DFT results

compound, space group, theory, remark, mean electron mass [electron masses]
ScAlTa2O8 (scandium aluminum tantalum oxide), Imm2, PBEsol, -, 0.87
TiGe3C4, P3m1, rSCAN, -, 0.63
K2MgGeSe4, I-42m, AM05, -, 0.56
Au3TaSe4 (gold tantalum selenide), P-43m, LDA, -, 0.17
LuAlBr4Cl2, C2, r2SCAN+D3(BJ), doubtful, 0.80
Al3P2As, I-4m2, SCAN+rVV10, doubtful, 0.32
Bi3SbP4S4, P1, rVV10, -, 0.20
Pb3Bi2Te6, R-3m, LDA, -, 0.12
InAlO2 (indium aluminum oxide), Pna21, PBEsol, -, 1.03
Cs2Ag2ZrS4 (cesium silver zirconium sulfide), C222, PBEsol, doubtful, 0.55
Sc7AlN8 (scandium aluminum nitride), Cmmm, r2SCAN+rVV10, doubtful, 0.26
K2RbYI6, R3, WC, doubtful, 3.06
RbCaAuS2 (rubidium calcium gold sulfide), Cmme, PBEsol, -, 0.58
CsRbMg2As2, P4mm, r2SCAN, -, 0.17
K2BaSrI6 (potassium barium strontium iodide), C2/m, LDA, -, 0.76
LiTl4Br3I2, C2/m, HSE06, doubtful, 0.40
K2TeS2, Cmc21, HISS, -, 0.46
K2CaBr4 (potassium calcium bromide), C2/m, PBEsol, -, 0.35
Cd6Se3Te2S, P31m, LDA, -, 0.05
K2N3Br, P4/mbm, PBEsol, -, 0.70
K2CdSiS4, C2, r2SCAN, -, 0.38
CsLaSe2 (cesium lanthanum selenide), P-3m1, WC, -, 0.64
Be2Mg2STe3, Pmm2, GLLB-SC, -, 0.39
CdSiS3, R-3, vdW-DF-C09, -, 0.45